| compound | symmetry | theory | result |
|---|---|---|---|
| La2Ir7 | #166 | r2SCAN | La 5d PDOS per atom integrated over occupied states 2.2; EF-referenced center of mass of the occupied La 5d partial DOS -2.92 eV; La 4f PDOS per atom integrated over occupied states 0.2; EF-referenced center of mass of the occupied La 4f partial DOS -1.84 eV; Ir 5d PDOS per atom integrated over occupied states 7.9; EF-referenced center of mass of the occupied Ir 5d partial DOS -2.94 eV |
| ZrSn2Se4 | #55 | r²SCAN+rVV10 | Zr 4d PDOS per atom integrated over occupied states 2.6; Sn 5s PDOS per atom integrated over occupied states 1.8; occupied Sn 5s band centre relative to the VBM -5.91 eV; Sn 5p PDOS per atom integrated over occupied states 1.8; Se 4p PDOS per atom integrated over occupied states 4.5; occupied Se 4p band centre relative to the VBM -2.91 eV |
| Ag8Au2Sn | #12 | r2SCAN | Ag 4d PDOS per atom integrated over occupied states 9.9; EF-referenced center of mass of the occupied Ag 4d partial DOS -4.86 eV; Au 5d PDOS per atom integrated over occupied states 9.8; EF-referenced center of mass of the occupied Au 5d partial DOS -4.27 eV; Sn 5s PDOS per atom integrated over occupied states 1.7; EF-referenced center of mass of the occupied Sn 5s partial DOS -7.50 eV |
| K5AuO2At2 | #55 | r²SCAN+rVV10 | At 6p PDOS per atom integrated over occupied states 5.6; occupied At 6p band centre relative to the VBM -3.03 eV |